First-principles data

When As₂In₇P₅ (No. 5) (C2 order with 43% unlike pairs) is calculated with r2SCAN meta-GGA, the ΔE relative to the C2 ordered structure (48% unlike pairs) is -0.128 meV/atom.